Q: What does r²SCAN give for BaLuAgS3 (Cmcm) (-0.5% biaxial strain in the (001) plane)?
A: The longest distance from Ag to its first shell of neighbours is 2.516 Å and the strain normal to the (001) plane is 0.262 %.